First-principles data

PBEsol run on CSiTi₃ in Cmcm, No. 63 finished: formation energy per atom = -0.88 eV/atom
HSE06 run on ScBi3Al2O9 in C2/m (remark: doubtful: it includes the strain energy of another functional's geometry) finished: formation energy per atom = -2.04 eV/atom
r2SCAN run on AuInS2 in I-42d finished: formation energy per atom = -0.40 eV/atom
r²SCAN+rVV10 run on Bi₂Ge₃Se₂Te₄ in R3m, No. 160 finished: formation energy per atom = -0.13 eV/atom
N12 run on FeNiSb₂Zr₄ in Pm, No. 6 finished: formation energy per atom = -0.66 eV/atom
r²SCAN+rVV10 run on C26H10N4Te4 in P-1 finished: formation energy per atom = 0.26 eV/atom
PET-OMat-S (machine-learned potential) run on GeNb₂Pt₂Si in Pmc2₁, No. 26 finished: formation energy per atom = -0.69 eV/atom
PBEsol run on LaAg2Si2 in I4/mmm finished: formation energy per atom = -0.54 eV/atom